Computed values

- willemite-II silicon nitride [I-43d], v_Si⁰, 28-atom cell: PBEsol average outward breathing displacement of the defect's nearest neighbours 0.123 Å, max. displacement of host atoms 0.159 Å
- CrMoW2N4 [P-3m1], v_W⁰, 32-atom cell: r²SCAN (remark: doubtful) average outward breathing displacement of the defect's nearest neighbours 0.059 Å, max. displacement of host atoms 0.362 Å
- AlInNSb [P3m1], Sb_Al⁰, 36-atom cell: PBEsol average outward breathing displacement of the defect's nearest neighbours -0.080 Å, max. displacement of host atoms 0.312 Å
- MgCaH4 [P2_1/m], v_Ca⁰, 24-atom cell: PBE average outward breathing displacement of the defect's nearest neighbours 0.494 Å, max. displacement of host atoms 1.955 Å
- indium(III) telluride [Immm], v_Te⁰ (site 1 of 4), 30-atom cell: PBE average outward breathing displacement of the defect's nearest neighbours -0.091 Å, max. displacement of host atoms 0.304 Å
- Ga2Cu2S3Se [C2], Cu_Ga⁰, 32-atom cell: PBEsol average outward breathing displacement of the defect's nearest neighbours -0.054 Å, max. displacement of host atoms 0.098 Å
- IrBa2O4 [I4/mmm], v_O⁰ (next to 2 Ir), 35-atom cell: r²SCAN average outward breathing displacement of the defect's nearest neighbours -0.159 Å, max. displacement of host atoms 0.207 Å
- CdMgZn2Se4 [P-42m], neutral Mg vacancy, 32-atom cell: PBE average outward breathing displacement of the defect's nearest neighbours -0.133 Å, max. displacement of host atoms 0.173 Å
- Al2Ga2N3P [P3m1], P_N⁰ (site 2 of 3), 32-atom cell: PBEsol average outward breathing displacement of the defect's nearest neighbours 0.237 Å, max. displacement of host atoms 0.377 Å
- SnInTa6 [Pm-3], In_Ta⁰, 32-atom cell: PBE average outward breathing displacement of the defect's nearest neighbours 0.062 Å, max. displacement of host atoms 0.103 Å
- NbTaLi2O6 [R3], v_Nb⁰, 40-atom cell: PBEsol average outward breathing displacement of the defect's nearest neighbours 0.277 Å, max. displacement of host atoms 0.667 Å
- Ir3CaSrO8 [R3m], Ca_Ir⁰, 26-atom cell: PBEsol average outward breathing displacement of the defect's nearest neighbours 0.239 Å, max. displacement of host atoms 0.272 Å
- WTaTe4 [P-6m2], v_Te⁰ (next to 3 Ta), 24-atom cell: rev-vdW-DF2 average outward breathing displacement of the defect's nearest neighbours -0.221 Å, max. displacement of host atoms 0.276 Å
- TiHf2CN2 [P3m1], v_Hf⁰ (next to 6 N), 24-atom cell: PBE average outward breathing displacement of the defect's nearest neighbours 0.105 Å, max. displacement of host atoms 0.112 Å
- Ge3Si5 [Pmm2], v_Si⁰ (site 5 of 5), 32-atom cell: PBEsol average outward breathing displacement of the defect's nearest neighbours -0.246 Å, max. displacement of host atoms 0.292 Å
- Ga2In2P3As [Pmm2], In_As⁰, 32-atom cell: PBEsol average outward breathing displacement of the defect's nearest neighbours 0.076 Å, max. displacement of host atoms 0.341 Å